Simulation summary

At the r2SCAN level, Pd on La's site in cubic La2O3 (Ia-3) (on the 8a site with 6 O neighbours at a mean 2.45 Å) (remark: this charge state isn't settled) shows a closest palladium–oxygen distance, charge state +4 of 1.97 Å, an off-centre displacement of the Pd atom at charge +4 of 0.35 Å, a closest palladium–oxygen distance, charge state +3 of 2.05 Å, an off-centre displacement of the Pd atom at charge +3 of 0.00 Å, a closest palladium–oxygen distance, charge state -1 of 2.16 Å and an off-centre displacement of the Pd atom at charge -1 of 0.00 Å.
According to DD-RSH-CAM, the $\mathrm{Pd_{Al}}$ defect in rhombohedral lanthanum aluminate has a closest palladium–oxygen distance, charge state +1 of 1.95 Å, an off-centre displacement of the Pd atom at charge +1 of 0.00 Å, a closest palladium–oxygen distance, charge state 0 of 1.98 Å, an off-centre displacement of the Pd atom at charge 0 of 0.00 Å, a closest palladium–oxygen distance, charge state -1 of 2.10 Å and an off-centre displacement of the Pd atom at charge -1 of 0.00 Å.
At the HSE06 level, the $\mathrm{Pd_{Ge}}$ defect in alpha-quartz germanium dioxide (P3$_{1}$21, No. 152) shows a closest palladium–oxygen distance, charge state -2 of 2.00 Å and an off-centre displacement of the Pd atom at charge -2 of 0.06 Å.
At the HSE06 level, Pd on Ti's site in cubic SrTiO3 (Pm-3m) (remark: this charge state isn't settled) shows a closest palladium–oxygen distance, charge state 0 of 1.97 Å, an off-centre displacement of the Pd atom at charge 0 of 0.00 Å, a closest palladium–oxygen distance, charge state -1 of 1.99 Å, an off-centre displacement of the Pd atom at charge -1 of 0.00 Å, a closest palladium–oxygen distance, charge state -2 of 2.11 Å and an off-centre displacement of the Pd atom at charge -2 of 0.00 Å.
According to HSE06, the $\mathrm{Pd_{Zr}}$ defect in HZO (HfZrO$_{4}$) (Cmmm, No. 65) has a closest palladium–oxygen distance, charge state 0 of 2.02 Å, an off-centre displacement of the Pd atom at charge 0 of 0.00 Å, a closest palladium–oxygen distance, charge state -1 of 2.03 Å, an off-centre displacement of the Pd atom at charge -1 of 0.00 Å, a closest palladium–oxygen distance, charge state -2 of 2.18 Å and an off-centre displacement of the Pd atom at charge -2 of 0.00 Å.